Compound & System & Functional & Remark & Initial-state O 1s core-level shift (CLS) from the mean O binding energy in the defect-free film [eV] & Initial-state O 1s core-level binding energy shift relative to the same atom in the defect-free structure [eV] \\
\hline
amorphous InGaZnO4 (cooled at 270 K/ps) & O atom (bonded to 1 In, 1 Ga and 1 Zn; 3.04 Å from the defect) at an O vacancy (charge 0; the missing O was bonded to 2 In and 1 Ga; nearest metals In at 1.7 Å, In at 1.8 Å, Ga at 2.4 Å, Ga at 3.5 Å and In at 3.7 Å) & DFT (r2SCAN) & not checked against measurements; a learned potential made the glass; includes a lasting rearrangement of the glass; with the core hole its sign may differ & -0.05 & 0.10 \\